When the reaction RhF₆* + B* → RhF₅* + BF* on the Rh(111) surface is calculated with rev-vdW-DF2 (remark: this method missed its lab check), the barrier height from the separately adsorbed reactants is 0.50 eV.
We ran ωB97M-V//ωB97X-D3(BJ) on the gas-phase ion-pair formation e⁻ + GaMe2(NMe3) → GaMe(NMe3)⁺ + CH3⁻ + e⁻ (remark: not checked against measurements) and found that its thermodynamic threshold energy at 0 K is 7.99 eV.